Formula, Theory, Remark, Harmonic Gibbs free energy of adsorption at 10 Pa and 200 °C [eV], Harmonic Gibbs free energy of adsorption at 10 Pa and 300 °C [eV], Harmonic Gibbs free energy of adsorption at 10 Pa and 400 °C [eV]
CH3CHCHC(CH3)O adsorbed on Al-terminated θ-CuAl2(001), optB88-vdW//rev-vdW-DF2, the same calculation in rev-vdW-DF2 missed its lab check on binding energies, -1.00, -0.70, -0.40
SiCl4 adsorbed on Si/Ti-terminated C54-TiSi2(131) (axes a < b < c), optB88-vdW//rev-vdW-DF2, the same calculation in rev-vdW-DF2 missed its lab check on binding energies, 0.29, 0.53, 0.76
SiH2Cl2/CoSi2(111) (Si-terminated), r2SCAN+rVV10//rev-vdW-DF2, the same calculation in rev-vdW-DF2 missed its lab check on binding energies, 0.80, 1.03, 1.25
"SiHCl3 surface species on an WSi2(112) slab (tetragonal, Si-terminated)", optB88-vdW//rev-vdW-DF2, the same calculation in rev-vdW-DF2 missed its lab check on binding energies, 0.69, 0.92, 1.15